{"formula": "β-Si3N4", "sg": "P6_3/m, #176", "case": "As replacing Si, orientationally averaged, 1×10²⁰ cm⁻³ defects in the -3 charge state, As displaced on relaxation into an interstitial–vacancy-like pair, without phonon–carrier scattering", "xc": "r2SCAN + T-matrix and Boltzmann transport", "remark": "this method missed its lab check on dopants that give free carriers; the defect's scattering is probably a little low; this method makes the pure crystal's conductivity far too high", "defect contribution to the thermal resistivity at 300 K [m K/kW]": 11}